Simulation summary

## monoclinic CoIF$_{2}$ (C2/m)
r2SCAN+U+rVV10 results
volume: 17.9 Å³ per atom

## monoclinic VAsO$_{2}$Cl (P2$_{1}$/m)
r2SCAN+U results
mean Bader basin volume (V): 11.1 Å³
mean Bader basin volume (As): 15.3 Å³
mean Bader basin volume (O): 12.6 Å³
mean Bader basin volume (Cl): 25.3 Å³

## Zr2AlGe (P21/m)
r2SCAN results
elastic constant (C44): 129 GPa
elastic constant (C55): 68.1 GPa
elastic constant (C66): 66.9 GPa
elastic constant (C15): -24.9 GPa
elastic constant (C25): 15.3 GPa
elastic constant (C35): -7.9 GPa

## triclinic K$_{2}$Se$_{2}$O$_{5}$ (P1)
r2SCAN results
mean electron mass: 2.70 electron masses

## trigonal YNiNpO$_{6}$ (P-31c)
r2SCAN+U results
net moment: 0.00 μB per atom

## tetragonal YPd$_{5}$P (P4/mmm)
r2SCAN results
energy of formation: -0.78 eV per atom

## hexagonal NbFeB$_{4}$ (P6/mmm)
r2SCAN results
reflectance (450 nm): 54 %
reflectance (550 nm): 56 %
reflectance (633 nm): 57 %
reflectance (650 nm): 57 %

## monoclinic Ba$_{2}$SrLaSe$_{4}$ (P2/m)
r2SCAN+rVV10 results
mean Bader basin volume (Ba): 28.2 Å³
mean Bader basin volume (Sr): 19.6 Å³
mean Bader basin volume (La): 23.7 Å³
mean Bader basin volume (Se): 39.3 Å³

## monoclinic AgC$_{2}$O$_{2}$ (P2$_{1}$/c)
r2SCAN+rVV10 results
elastic constant (C11): 48.7 GPa
elastic constant (C12): 36.1 GPa
elastic constant (C13): 38.4 GPa
elastic constant (C22): 56.4 GPa
elastic constant (C23): 28.9 GPa
elastic constant (C33): 83.7 GPa

## monoclinic C$_{12}$H$_{9}$Cl$_{5}$FeN$_{3}$P$_{3}$ (P2$_{1}$/m)
r2SCAN+rVV10 results
volume: 14.0 Å³ per atom

## CrFe (P4/nmm)
r2SCAN results
interband ε2 (3 eV): 26
interband ε2 (5 eV): 8.3

## tetragonal CeHfGe$_{2}$O$_{8}$ (I-4m2)
r2SCAN shifted to the HSE06 gap results
refractive index at 589 nm (across c): 2.05
refractive index at 589 nm (along c): 2.08

## tetragonal PtAlCrO$_{6}$ (P4$_{2}$nm)
r2SCAN results
energy of formation: -1.85 eV per atom

## Sc2Hf2BiSb (I4mm)
r2SCAN results
remark: metallic, and in good metals electrons carry most of the heat
bulk over shear modulus: 2.15
longitudinal sound speed: 3.95 km/s
transverse sound speed: 2.12 km/s
mean sound speed: 2.37 km/s
Debye temperature: 247 K
minimum lattice thermal conductivity: 0.56 W/(m K)

## KEu2Cl6 (P-31m)
r2SCAN+rVV10 results
mean Bader charge (K): 0.88 e
mean Bader charge (Eu): 1.86 e
mean Bader charge (Cl): -0.77 e

## orthorhombic VCrIrPt (Pmmm)
r2SCAN results
bulk modulus: 226 GPa